{"compound": "TiMoCu", "space_group": "P4/nmm, No. 129", "method": "DFT-HSE06", "theoretical band gap [eV]": 0.00}